formula; space group; case; theory; mean transverse strain [%]
CrIr3; P63/mmc; uniaxially strained by +0.75% along [0001]; DFT (PBEsol); -0.166
In3N2Sb; P31m; uniaxially strained by +2% along [0001]; DFT (r2SCAN); -0.585